DFT results

1. Ru (space group Fm-3m), in shear on (001) along [110], other stresses relaxed: RPBE (remark: the same calculation in r2SCAN missed its lab check; in r2SCAN an instability sets in before the peak) theoretical shear strength at the first true-stress peak 32.8 GPa
2. hexagonal La₂O₃(0001) hydroxylated to 10.0 OH/nm², reaction OH* + tBuOH → OtBu* + H2O (surface group's replacement), 1.20 nm² cell: HSE06-D3(BJ)//r2SCAN+rVV10 (remark: not checked against measurements) pre-reaction adsorption energy, negative when bound -1.23 eV